Task: estimate the DFT (r2SCAN) result for Sc3Zn7Ga4 in C2/m.
Answer: cell volume per atom 16 A^3/atom

Q: What does DFT (r2SCAN) give for PdAgAuAl in P4mm, #99?
A: The N(E_F) is 0.28 per eV per atom.

Task: estimate the DFT (r2SCAN) result for SrAg2RuF8 in P2/m, #10.
Answer: CBM effective mass 45.00 m0

Q: What does DFT (r2SCAN) give for La3Rh2PtIn3 in P-62m, #189?
A: The elastic stiffness constant C11 is 122 GPa, the elastic stiffness constant C12 is 71.1 GPa, the elastic stiffness constant C13 is 79.9 GPa, the elastic stiffness constant C33 is 128 GPa and the elastic stiffness constant C44 is 40.2 GPa.